CuPt-ordered Ga0.5Al0.5As(11-20) slab [R3m], thickness t = 4.0 Å
functional: revPBE+D3(BJ)
ionization energy: 5.2 eV

MoTe2, atomically thin sheet
functional: r²SCAN
ionization energy: 5.1 eV

monoclinic YNbO4(001) slab [P2/c], thickness t = 10.6 Å
functional: GGA-PBE
ionization energy: 7.2 eV

trigonal GaAl2As3(11-20) slab [P3m1], thickness t = 8.0 Å
functional: GGA-PBEsol
ionization energy: 5.3 eV

anti-CdCl2-type Cs2O(11-20) slab, thickness t = 6.2 Å
functional: GGA-PBEsol
ionization energy: 2.4 eV

BiSb3S2Te4 [Cm], (010) surface, 8.3 Å film
functional: HSE03
ionization energy: 5.2 eV

tetragonal ZrGeO4(001) slab [I41/a], thickness t = 7.9 Å
functional: WC
ionization energy: 7.3 eV

trigonal Pb3SSeTe(11-20) slab [P3m1], thickness t = 4.4 Å
functional: GGA-PBE
ionization energy: 4.8 eV